Calculated properties

formula, system, theory, remark, result
the gas-phase reaction AlH2(iPr-amd) → AlH2(CH3) + CH3CH(CH3)NC(CH3)NCHCH3, "iPr-amd: N,N'-diisopropylacetamidinate", rev-vdW-DF2//PBE0-D3(BJ), "the same calculation in ωB97M-V missed its lab check on main-group barriers; the saddle lies below the separated products; a bond opens before this saddle, over an unknown barrier", enthalpy of activation at 298 K for a single step 203.1 kJ mol⁻¹
gas-phase reaction RuO4 + Si(OH)2(OSiH3)2 → RuO3(OSi(OH)(OSiH3)2)(OH), second reactant: a molecular model of a geminal silanol; surface modeled: silica, PBE0-D3(BJ)//ωB97X-D3(BJ), not checked against measurements, singlet TS enthalpy relative to isolated reactants (T = 298 K) 110.7 kJ mol⁻¹
gas-phase reaction HfCl4 + cyclo[CH2SiH2CH2SiH2] → Hf(CH2SiH2CH2SiH2Cl)Cl3, second reactant: a molecular model of a carbosilane ring of two Si; surface modeled: a low-k organosilicate, PBE0-D3(BJ)//ωB97X-D3(BJ), "not checked against measurements; another of the model's groups binds in the highest saddle, which may lie too low", singlet TS enthalpy relative to isolated reactants (T = 298 K) 85.8 kJ mol⁻¹
the gas-phase insertion SiCl4 + SiCl2 → Si2Cl6, -, ωB97M-V//ωB97X-D3(BJ), this method missed its lab check on activation energies, singlet TS enthalpy relative to isolated reactants (T = 298 K) 57.1 kJ mol⁻¹
gas-phase reaction Si(CH3)3(OH) → Si(CH2)(CH3)2 + H2O, -, optB88-vdW//PBE0-D3(BJ), the same calculation in ωB97M-V missed its lab check on main-group barriers; the saddle lies below the separated products, enthalpy of activation at 298 K for a single step 285.3 kJ mol⁻¹
gas-phase reaction Si(CH3)3(N(CH3)2) + Si(OOH)(OSiH3)3 → Si(CH3)3(OOSi(OSiH3)3) + HN(CH3)2, second reactant: a molecular model of a hydroperoxide; surface modeled: silica, PW6B95-D3(BJ)//ωB97X-D3(BJ), "not checked against measurements; part of the path wasn't followed, so the barrier may be higher", singlet TS enthalpy relative to isolated reactants (T = 298 K) -9.4 kJ mol⁻¹
gas-phase oxidative addition Pt(acac)2 + Si2H6 → Pt(SiH3)2(acac)2, acac: acetylacetonate, PBE0-D3(BJ)//ωB97X-D3(BJ), the same calculation in ωB97M-V missed its lab check on activation energies, singlet TS enthalpy relative to isolated reactants (T = 298 K) 100.6 kJ mol⁻¹
gas-phase reaction cyclo[C(CH3)(SiH3)CHCHCHCH] → cyclo[C(CH2)CHCHCHCH] + SiH4, -, ωB97M(2)//PBE0-D3(BJ), the same calculation in ωB97M-V missed its lab check on main-group barriers, enthalpy of activation at 298 K for a single step 299.7 kJ mol⁻¹